Computed values

| formula | space group | case | theory | remark | result |
|---|---|---|---|---|---|
| Lu2CoHfO6 | P21/c | - | r2SCAN+U | - | density 9.53 g/cm³; energy above competing phases 59 meV/atom |
| tetragonal CeRhTl5 | P4/mmm | - | r²SCAN | the magnetic order is undecided | net moment 0.16 μB per atom |
| monoclinic Fe3CrO6 | Pc | transition: Néel | PBE force theorem, mean field | - | mean-field Néel temperature by the force theorem 1540 K |
| rhombohedral RbNi2O4 | R-3m | - | r2SCAN+U | - | volume 13.2 Å³ per atom |
| tetragonal Be9B2C2 | P4/mmm | - | r2SCAN+rVV10 | - | energy of formation 0.01 eV per atom |
| monoclinic AgSi2AsS6 | C2/c | - | r²SCAN | - | density 3.42 g/cm³; energy above competing phases 127 meV/atom; cohesive energy 3.68 eV/atom |
| orthorhombic ReMn | Pnma | treated as non-magnetic | r²SCAN | - | calculated band gap 0.00 eV |
| RbBaGdH6 | Imm2 | - | r²SCAN | - | volume 18.0 Å³ per atom |
| Be3P4O13 | P1 | - | r²SCAN | without LO-TO splitting | top optical phonon 1293 cm⁻¹ |
| tetragonal NaAlSiS4 | I-4 | - | HSE | - | energy of formation -1.09 eV per atom |
| rhombohedral Li4NiRh3O8 | R-3m | - | r²SCAN | the magnetic order is undecided | largest atomic moment 1.62 μB; magnetisation 0.00 T; size of the spin polarisation at Fermi level 0.0 %; lead of parallel spins over the best other order -3 meV per magnetic atom |
| Cs2FeF6 | I4/mmm | - | HSE | - | narrowing of the HSE06 gap on aligning the spins 0.10 eV; HSE06 gap with parallel spins 2.26 eV |